compound  space group  case  method  remark  result
Ba2SiS4  P2_1/m  gallium atom occupying a silicon lattice site (GaSi), substituted fraction x = 1/4  LDA  doubtful  net spin magnetization integrated over the cell 0.324 μ_B; largest atomic spin magnetic moment 0.047 μ_B
Y3NiAlS7  P6_3  arsenic atom occupying a sulfur lattice site (AsS) (site 3 of 3), substituted fraction x = 1/14  SCAN+rVV10  -  net spin magnetization integrated over the cell 3 μ_B; largest atomic spin magnetic moment 1.266 μ_B
CuCoNiO4  Imma  nitrogen atom occupying an oxygen lattice site (NO) (next to 1 Co, 1 Cu and 2 Ni), substituted fraction x = 1/16  PBEsol  -  net spin magnetization integrated over the cell 0.997 μ_B; largest atomic spin magnetic moment 0.201 μ_B
1T-HfS2  P-3m1  iron atom occupying a hafnium lattice site (FeHf), substituted fraction x = 1/9  TASK  -  net spin magnetization integrated over the cell 4.072 μ_B; largest atomic spin magnetic moment 3.686 μ_B
CsOsNO3  Pnma  fluorine atom occupying an oxygen lattice site (FO) (3-fold site), substituted fraction x = 1/12  GAM  -  net spin magnetization integrated over the cell 1 μ_B; largest atomic spin magnetic moment 0.543 μ_B
Rb3TaS2Se2  Fmm2  neutral Rb vacancy (next to 4 S and 2 Se), 32-atom cell  PBEsol  doubtful  net spin magnetization integrated over the cell 0.160 μ_B; largest atomic spin magnetic moment 0.028 μ_B
Mg2Cd3STe4  Cm  copper atom occupying a cadmium lattice site (CuCd) (site 1 of 3), substituted fraction x = 1/9  DD-PBE0  doubtful  net spin magnetization integrated over the cell 1 μ_B
Cd5Zn3S7Se  P3m1  neutral cadmium vacancy (VCd) (site 3 of 5), periodic cell with 48 atoms  DD-r²SCANH  doubtful  net spin magnetization integrated over the cell 0.000 μ_B; largest atomic spin magnetic moment 0.141 μ_B
ordered Mg0.5Zn0.5S  P-4m2  gallium atom occupying a zinc lattice site (GaZn), substituted fraction x = 1/8  AM05  -  net spin magnetization integrated over the cell 0.925 μ_B; largest atomic spin magnetic moment 0.260 μ_B
InGa4AsSb4  Cm  neutral Ga vacancy (site 2 of 4), 30-atom cell  LDA  doubtful  net spin magnetization integrated over the cell 0.000 μ_B; largest atomic spin magnetic moment 0.000 μ_B
PdCuGaO4  Imma  neutral gallium vacancy (VGa), periodic cell with 28 atoms  r²SCAN+D3(BJ)-ATM  -  net spin magnetization integrated over the cell 3 μ_B; largest atomic spin magnetic moment 0.536 μ_B
zinc-blende BP  F-43m  bromine atom occupying a phosphorus lattice site (BrP), substituted fraction x = 1/27  PBEsol  doubtful  net spin magnetization integrated over the cell 0.212 μ_B; largest atomic spin magnetic moment 0.007 μ_B
monoclinic InVO4  C2/m  tellurium atom occupying an indium lattice site (Te(In)) (site 1 of 2), 25% Te-doped  r²SCAN+rVV10  -  net spin magnetization integrated over the cell 1 μ_B; largest atomic spin magnetic moment 0.178 μ_B
C15 PuAl2  -  neutral antisite aluminum on the plutonium sublattice (AlPu), periodic cell with 24 atoms  AM05  doubtful: the moment doesn't fit the electron count, so bands are partly filled on this k-mesh  net spin magnetization integrated over the cell 5.894 μ_B; largest atomic spin magnetic moment 5.015 μ_B
AgBC4N4  P-43m  As substituting for C, 1 in 16  PBEsol  -  net spin magnetization integrated over the cell 1 μ_B; largest atomic spin magnetic moment 0.161 μ_B
La2BiO2  I4/mmm  Ce substituting for La, 10% Ce  LDA  -  net spin magnetization integrated over the cell 0.000 μ_B; largest atomic spin magnetic moment 0.001 μ_B
CsK2Cu3Sb2  R-3m  neutral Sb vacancy, 32-atom cell  r²SCAN+D3(BJ)  doubtful: the moment doesn't fit the electron count, so bands are partly filled on this k-mesh  net spin magnetization integrated over the cell 0.750 μ_B; largest atomic spin magnetic moment 0.023 μ_B
RhBO3  R-3c  ruthenium atom occupying a rhodium lattice site (RuRh), substituted fraction x = 1/8  mBJ  -  net spin magnetization integrated over the cell 1 μ_B; largest atomic spin magnetic moment 0.848 μ_B
Bi3Te2S  P-3m1  chlorine atom occupying a tellurium lattice site (ClTe) (6-fold site), substituted fraction x = 1/12  HSE06+D3(BJ)  doubtful  net spin magnetization integrated over the cell 0.500 μ_B; largest atomic spin magnetic moment 0.024 μ_B
LiLa2FeO6  R-3  germanium atom occupying an iron lattice site (GeFe), substituted fraction x = 1/4  PBEsol  not the ground state  net spin magnetization integrated over the cell 10 μ_B; largest atomic spin magnetic moment 2.218 μ_B
Sr2TiCrO6  Fm-3m  Cl substituting for O, 1 in 24  HSE06  -  net spin magnetization integrated over the cell 9 μ_B; largest atomic spin magnetic moment 2.367 μ_B
rock-salt CrN  Fm-3m  tantalum atom occupying a chromium lattice site (TaCr), substituted fraction x = 1/16  HSE06  not the ground state; doubtful  net spin magnetization integrated over the cell 43.48 μ_B
Ba2SrNBi  P4/mmm  neutral Sr vacancy, 30-atom cell  r²SCAN  doubtful  net spin magnetization integrated over the cell 0.500 μ_B; largest atomic spin magnetic moment 0.253 μ_B
TaNbO5  P2/m  neutral native niobium interstitial (Nb(i)), periodic cell with 28 atoms  r²SCAN  doubtful: the moment doesn't fit the electron count, so bands are partly filled on this k-mesh  net spin magnetization integrated over the cell 1.573 μ_B; largest atomic spin magnetic moment 0.595 μ_B
zircon-type LuVO4  -  cadmium atom occupying a vanadium lattice site (Cd(V)), substituted fraction x = 1/6  r²SCAN+D3(BJ)-ATM  -  net spin magnetization integrated over the cell 3 μ_B; largest atomic spin magnetic moment 0.564 μ_B
Al5Sb3Te3  Pmm2  neutral Sb vacancy (site 2 of 2), 44-atom cell  mBJ  -  net spin magnetization integrated over the cell 1 μ_B; largest atomic spin magnetic moment 0.120 μ_B
rock-salt SnSe  Fm-3m  Mo substituting for Sn, 1 in 16  PBEsol  doubtful: the moment doesn't fit the electron count, so bands are partly filled on this k-mesh  net spin magnetization integrated over the cell 2.774 μ_B; largest atomic spin magnetic moment 1.958 μ_B
ordered In0.75Al0.25N  Pm  neutral indium vacancy (VIn) (site 6 of 6), periodic cell with 32 atoms  MS-B86bl  -  net spin magnetization integrated over the cell 2.999 μ_B; largest atomic spin magnetic moment 0.553 μ_B
MnGa6  Cmcm  neutral manganese vacancy (VMn), periodic cell with 28 atoms  PBEsol  doubtful  net spin magnetization integrated over the cell 0.378 μ_B; largest atomic spin magnetic moment 0.263 μ_B
Ge2VF8  C2/m  neutral F vacancy (next to 1 Ge), 33-atom cell  rVV10  -  net spin magnetization integrated over the cell 4 μ_B; largest atomic spin magnetic moment 1.135 μ_B
Sr3Bi2Se6  R-3m  neutral Se vacancy (next to 6 Sr), 33-atom cell  r²SCAN+D4  doubtful  net spin magnetization integrated over the cell 0.249 μ_B; largest atomic spin magnetic moment 0.011 μ_B
TiV2MoO10  P4  neutral O vacancy (next to 1 Mo and 1 V), 28-atom cell  r²SCAN  -  net spin magnetization integrated over the cell 2 μ_B